DFT results

Calculations on amorphous SiN<sub>0.667</sub> (mass density 2.550 g cm⁻³) with r²SCAN+rVV10 (remark: a learned potential made the glass) yield a tensile modulus of 167 GPa, a mean coordination number ⟨r⟩ of 3.55, an average nearest-neighbor bond length of 1.959 angstrom, a ΔE<sub>f</sub> of -0.615 eV/atom and a scalar pressure of -3.4 GPa.

With DFT-r2SCAN, we obtain for amorphous germanium-tellurium-selenium (22 at.% Ge, 55 at.% Te and 23 at.% Se) (remark: a learned potential made the glass) a zero-frequency dielectric constant of 19.0.

Calculations on amorphous Zr oxynitride with 50% N with r²SCAN with HSE06's shift (remark: a learned potential made the glass) yield a calculated optical gap E<sub>opt</sub> from Tauc extrapolation of 2.99 eV and a refractive index at 633 nm of 2.614.

Calculations on amorphous Si<sub>30.8</sub>Mg<sub>3.8</sub>O<sub>65.4</sub> with DFT-r2SCAN (remark: a learned potential made the glass) yield a formation energy E<sub>f</sub> of -2.893 eV/atom.

Calculations on amorphous Pb50Hf26La14W10 oxide with r²SCAN+rVV10 (remark: a learned potential made the glass) yield a density of 8.174 g/cm³, a tensile modulus of 50.3 GPa, a mean number of nearest neighbours around a cation of 5.29, an average nearest-neighbor bond length of 2.269 angstrom and a ΔE<sub>f</sub> of -2.52 eV/atom.

With DFT-r2SCAN, we obtain for amorphous Ti<sub>17.9</sub>La<sub>15.1</sub>Hf<sub>2.9</sub>O<sub>64.2</sub> (remark: a learned potential made the glass) a zero-frequency dielectric constant of 26.2.

With r²SCAN+rVV10, we obtain for amorphous Sc<sub>12.8</sub>Hf<sub>12.1</sub>Zr<sub>10.6</sub>O<sub>64.5</sub> (remark: a learned potential made the glass) a density of 6.423 g/cm³, a tensile modulus of 144 GPa, a mean number of nearest neighbours around a cation of 6.23, an average nearest-neighbor bond length of 2.112 angstrom and a ΔE<sub>f</sub> of -3.74 eV/atom.

Calculations on amorphous Hf<sub>30.3</sub>Ti<sub>3</sub>O<sub>66.7</sub> with DFT-r2SCAN (remark: a learned potential made the glass) yield a zero-frequency dielectric constant of 18.4.

With DFT-r2SCAN, we obtain for amorphous Hf<sub>17.3</sub>Zr<sub>9.9</sub>Y<sub>4.1</sub>Ti<sub>2.7</sub>O<sub>66</sub> (remark: a learned potential made the glass) a zero-frequency dielectric constant of 21.4.

With r²SCAN+rVV10, we obtain for amorphous Si<sub>26.6</sub>Al<sub>13.1</sub>O<sub>35</sub>N<sub>25.3</sub> (remark: a learned potential made the glass) a density of 2.824 g/cm³, a tensile modulus of 152 GPa, a mean number of nearest neighbours around a cation of 4.05, an average nearest-neighbor bond length of 1.734 angstrom and a ΔE<sub>f</sub> of -2.14 eV/atom.

With r²SCAN+rVV10, we obtain for amorphous Ta<sub>20.9</sub>Ti<sub>6.9</sub>Si<sub>2.1</sub>O<sub>70.1</sub> (remark: a learned potential made the glass) a density of 6.631 g/cm³, a tensile modulus of 94.1 GPa, a mean number of nearest neighbours around a cation of 5.51, an average nearest-neighbor bond length of 1.935 angstrom and a ΔE<sub>f</sub> of -3.07 eV/atom.

Calculations on amorphous In<sub>23.8</sub>Mg<sub>9</sub>Ga<sub>4.1</sub>Sn<sub>4.1</sub>O<sub>59</sub> with r²SCAN+rVV10 (remark: a learned potential made the glass) yield a density of 6.070 g/cm³, a tensile modulus of 115 GPa, a mean number of nearest neighbours around a cation of 5.37, an average nearest-neighbor bond length of 2.104 angstrom and a ΔE<sub>f</sub> of -1.99 eV/atom.

Calculations on amorphous Hf<sub>24.2</sub>Si<sub>13.6</sub>O<sub>34.8</sub>N<sub>27.3</sub> with r²SCAN+rVV10 (remark: a learned potential made the glass) yield a density of 7.650 g/cm³, a tensile modulus of 156 GPa, a mean number of nearest neighbours around a cation of 5.27, an average nearest-neighbor bond length of 2.021 angstrom and a ΔE<sub>f</sub> of -2.53 eV/atom.

Calculations on amorphous Hf86Ti9Ta5 oxide with r²SCAN with HSE06's shift (remark: a learned potential made the glass) yield a calculated optical gap E<sub>opt</sub> from Tauc extrapolation of 4.52 eV and a refractive index at 633 nm of 2.130.

With DFT-r2SCAN, we obtain for a-Ti<sub>0.37</sub>Si<sub>0.33</sub>Nb<sub>0.3</sub>O<sub>x</sub> (remark: a learned potential made the glass) a zero-frequency dielectric constant of 13.9.

Calculations on amorphous Si<sub>28.5</sub>La<sub>5.8</sub>O<sub>65.7</sub> with DFT-r2SCAN (remark: a learned potential made the glass) yield a zero-frequency dielectric constant of 6.24.

With DFT-r2SCAN, we obtain for amorphous Ta<sub>22</sub>Ti<sub>7.7</sub>O<sub>70.3</sub> (remark: a learned potential made the glass) a zero-frequency dielectric constant of 21.6.

Calculations on amorphous Si<sub>29.6</sub>La<sub>6.8</sub>Mg<sub>5.9</sub>O<sub>22.5</sub>N<sub>35.2</sub> with r²SCAN with HSE06's shift (remark: a learned potential made the glass) yield a refractive index at 633 nm of 1.959.

With r²SCAN+rVV10, we obtain for amorphous Ta<sub>14.5</sub>Zr<sub>12.2</sub>Pb<sub>6.3</sub>O<sub>67</sub> (remark: a learned potential made the glass) a density of 7.200 g/cm³, a tensile modulus of 81.8 GPa, a mean number of nearest neighbours around a cation of 6.07, an average nearest-neighbor bond length of 2.148 angstrom and a ΔE<sub>f</sub> of -3.05 eV/atom.

Calculations on amorphous molybdenum-boron (65 at.% Mo and 35 at.% B) with DFT-r2SCAN (remark: a learned potential made the glass) yield a density of 8.828 g/cm³, a mean coordination number ⟨r⟩ of 11.7, an average nearest-neighbor bond length of 2.617 angstrom and a ΔE<sub>f</sub> of -0.0622 eV/atom.

With r²SCAN+rVV10, we obtain for amorphous Zr<sub>21.2</sub>Hf<sub>10.8</sub>La<sub>1.7</sub>O<sub>66.4</sub> (remark: a learned potential made the glass) a density of 6.803 g/cm³, a tensile modulus of 130 GPa, a mean number of nearest neighbours around a cation of 6.52, an average nearest-neighbor bond length of 2.148 angstrom and a ΔE<sub>f</sub> of -3.69 eV/atom.

With r²SCAN+rVV10, we obtain for amorphous germanium-sulfur (31 at.% Ge and 69 at.% S) (remark: a learned potential made the glass) a density of 2.618 g/cm³, a tensile modulus of 14.3 GPa, a mean coordination number ⟨r⟩ of 2.62, an average nearest-neighbor bond length of 2.225 angstrom and a ΔE<sub>f</sub> of -0.270 eV/atom.

Calculations on amorphous germanium-arsenic-antimony-tellurium-selenium (10 at.% Ge, 26 at.% As, 23 at.% Sb, 21.3 at.% Te and 19.7 at.% Se) with r²SCAN+D3 (remark: a learned potential made the glass) yield a formation energy E<sub>f</sub> of -0.00380 eV/atom.

Calculations on amorphous Hf<sub>21.5</sub>Al<sub>8.9</sub>Sr<sub>6.7</sub>O<sub>63</sub> with DFT-r2SCAN (remark: a learned potential made the glass) yield a zero-frequency dielectric constant of 14.8.